DFT results

PBEsol on HSE06 geometries gives a missing gallium atom in monoclinic gallium oxide (charge +1, spin 1, on the Ga site with 4 O at a mean 1.84 Å, about C1 symmetry, nucleus: Ga with 6 O at 1.90 to 2.12 Å, 1.97 Å from the atom with the most spin) (remark: a lower, rearranged state exists; the state is in doubt; the isotropic part lacks core polarization) a Fermi contact term for ⁶⁹Ga of -45.1 MHz and a b(⁶⁹Ga) (axial hf term, A∥ = a + 2b) of -0.35 MHz.
rev-vdW-DF2 predicts that the band of the bend of SiH bonded to three Si (the higher in wavenumber of 2 such; one mode per cell) at the reacting site after the step Si2H5* → SiH* + SiH4(g) (at two bonded surface atoms (Si-Si2H5 and Si-H)) on Si(110) slab with H atoms on the remaining surface sites (1.3 nm² surface cell) (remark: not checked against measurements; the product may have lower forms) has an I_IR per cell (E ⊥ surface) of 0.1 km/mol.
r2SCAN+rVV10 gives a top Zr atom (originally bonded to already come out onto the surface, 6.4 Å from its site, and has 6 F) carrying 3 HCOO (the surface has 3 F fewer) on fluorinated monoclinic ZrO2(-111) surface at a F coverage of 18.0 nm⁻² (1.33 nm² cell of a rebuilt version of the surface) (remark: includes a rearrangement of the surface; the surface has many rebuilt forms, and lower ones may exist; the surface is metastable, as it has a lower form) a Bader charge of the Zr atom of 2.82 e, a total net charge on the ligands (Bader) of -1.96 e, an outward displacement of the Zr atom of -1.10 angstrom, a shortest zirconium–surface bond length of 2.15 angstrom and a CN of Zr to the surface (remaining bonds, excluding ligands) of 3.
DFT (LDA) gives Sn-doped Sr3Ti2O7 (Ruddlesden-Popper phase, 2 Ti replaced per 2 formula units) (lowest arrangement found, stress-free, space group P21/m, the ideal Ruddlesden-Popper cell's axes a ≤ b, single domain at 0 K and fixed strain) (remark: the same calculation in r2SCAN+rVV10 missed its lab check) a minimum eigenvalue of the total (electronic + ionic) dielectric tensor of 17.7, an intermediate principal static dielectric constant of 22.3 and a largest eigenvalue of the static dielectric tensor of 35.7.
transition-state theory on r2SCAN+rVV10 gives the reaction Si-H + H2 → Si-H + H2 of one molecule with one Si-H bond in hydrogenated amorphous silicon carbide (SiC:H) with 42% H (modelled as Si40C44H60) (at one 1.49 Å bond picked for a low transition state, with the attacked Si bonded to 1 H and 3 C, and the leaving H to 1 Si) (remark: not checked against measurements; the glass is a bond-switching model; other bonds change too; no tunnelling or back reaction) a log₁₀ A (pre-exponential factor A in s⁻¹, with zero-point correction, 25 °C) of 12.2, a log10 of the reaction rate constant k in s⁻¹ at 400 °C, starting from the molecular precursor state beside the bond of -5.2, a log₁₀ of the pseudo-first-order rate constant per bond in s⁻¹, in equilibrium with gas at 1 bar and 400 °C of -10.5, a log₁₀ A (pre-exponential factor A in s⁻¹, with zero-point correction, 400 °C) of 11.9, a log10 of the reaction rate constant k in s⁻¹ at 900 °C, starting from the molecular precursor state beside the bond of 1.8 and a log₁₀ of the pseudo-first-order rate constant per bond in s⁻¹, in equilibrium with gas at 1 bar and 900 °C of -3.2.
harmonic transition-state theory on optB88-vdW//rev-vdW-DF2 predicts that *AlBr2 → *AlBr + *Br over W(110) (remark: the same calculation in rev-vdW-DF2 missed its lab check on barriers; a bond is so stretched that an adsorbate may be little more than its pieces; the barrier may be far too high, as the path may not begin at the reactant's lowest pose; the path may not begin at the reactant's pose; the saddle is mainly another motion than the bond's breaking) has a base-10 logarithm of the forward reaction rate constant in s⁻¹ at 200 °C of 8.4, a base-10 logarithm of the forward reaction rate constant in s⁻¹ at 300 °C of 9.1 and a base-10 logarithm of the forward reaction rate constant in s⁻¹ at 400 °C of 9.5.
DFT-r2SCAN predicts that an In atom (bonded to 5 O; 3.66 Å from the defect) at an O vacancy holding one H (charge +1; as H on metal; the missing O was bonded to 2 In and 1 Zn; nearest metals In at 1.9 Å, In at 2.2 Å, Zn at 3.0 Å, Ga at 3.2 Å and In at 3.7 Å) in amorphous In-Ga-Zn oxide (In:Ga:Zn = 3:1:1) (remark: such values missed their lab check, which had only other elements; a learned potential made the glass; includes a lasting rearrangement of the glass) has a ¹¹⁵In quadrupolar coupling constant C_Q of -269 MHz and a η_Q of 0.31.
r2SCAN+rVV10//rev-vdW-DF2 predicts that the reaction Ru(dmbd)(CO)3* → Ru(CO)3* + dmbd* on Ru/Si-terminated CsCl-type RuSi(110) (dmbd: 2,3-dimethylbutadiene) (remark: the same calculation in rev-vdW-DF2 missed its lab check; the path may rise further; only an estimate, as no saddle converged) has an activation barrier relative to the adsorbed reactant of 0.54 eV and an apparent activation barrier, referenced to the gas-phase reactant of -0.46 eV.
DFT (LDA) gives AlN (wurtzite), Ca content 4.17% and Ti content 4.17% of cation sites (unstressed, disorder represented by a single Al44Ca2Ti2N48 quasirandom cell) (remark: not checked against measurements) a unit-cell parameter a of 3.125 angstrom and a lattice parameter c of 4.963 angstrom.
DFT-r2SCAN predicts that Al substituting for Rh at the asymmetric 52.2° grain boundary (3 -4 0)/(2 -11 10) (Σ75) in CsCl-type RhAl (lowest arrangement found, 1.5 antisite atoms per nm²) (remark: not checked against measurements; a lower structure may exist) has an avg. segregation energy per anti-site atom (ref. substitutional site in bulk RhAl, negative = attractive) of -2.70 eV.
PBE0-D3(BJ)//ωB97X-D3(BJ) predicts that the reactant-side complex (gas-phase ligand exchange, WCl5 + SiH2I2 → WCl4I + SiH2ClI) (doublet state) (remark: not checked against measurements; strong spin-orbit coupling is left out) has an enthalpy at 298 K with respect to the infinitely separated reactants of -20.6 kJ/mol.
PBEsol ΔSCF on HSE06 geometries predicts that a Si atom (bonded to 4 O at 1.60 to 1.64 Å; 4.0 Å from the defect's centre; 1.4 Å into the amorphous SiO2 from the Si/SiO2 interface at the channel's upper face) at a Si dangling bond (backed by three Si, a centre of the Pb family) (charge 0; spin moment 1 μB; 0.9 Å into the Si from the Si/SiO2 interface at the channel's upper face) in a stack of HfO2 on Si(110) with an interfacial SiO2 layer (remark: atoms' shifts narrowly missed their lab check; one small model of the interface; the mean of any spin-split line; the frozen core made Si's shifts 12% too large in test molecules; includes this model's interface dipole) has a ΔE_B(Si 2p) referenced to the mean E_B inside the Si without the defect of 2.79 eV.
r2SCAN+rVV10 predicts that a free-standing HfO2 slab (parent phase: cubic Fm-3m, orientation: (100), cation layers: 5) (clean slab with symmetry constraints) (remark: not checked against measurements; keeps its phase only while its symmetry is held; the k-mesh can miss a band edge) has an EA (bulk band edge, mean of both faces) of 3.79 eV.
HSE06 on r2SCAN geometries predicts that a Ga atom (bonded to 5 O at 1.85 to 2.06 Å) in amorphous ternary oxide containing indium and gallium in a mole ratio of 1 to 5 (pristine, quenched model 2) (remark: such values missed their lab check; a learned potential made the glass) has a C_Q (e²qQ/h) of ⁷¹Ga of -20.9 MHz.
PBE0-D3(BJ) predicts that the gas-phase reaction Rh(thd)3 → Rh(thd)2 + thd (thd: 2,2,6,6-tetramethyl-3,5-heptanedionato) has a length of the Rh-O bond to the dissociating ligand before dissociation of 1.983 angstrom, an overall Wiberg-Mayer bond order between the leaving ligand and the rest of the complex of 0.84, a sum of Bader atomic charges over the leaving ligand in the reactant of -0.51 e and an electronic dissociation energy to unrelaxed fragments of 465 kJ/mol.
DFT-r2SCAN predicts that RuAl (Pm-3m) (in shear on (112) along [11-1], other stresses relaxed) (remark: run without spin, though a magnetic state lies lower at the highest stress; past the first instability in r2SCAN) has an E_strain at shear strain γ = 21% of 192.2 meV atom⁻¹, an E_strain at shear strain γ = 24.5% of 253.8 meV atom⁻¹, an E_strain at shear strain γ = 26.5% of 288.9 meV atom⁻¹, an E_strain at shear strain γ = 28% of 316.6 meV atom⁻¹ and an E_strain at shear strain γ = 31.5% of 378.3 meV atom⁻¹.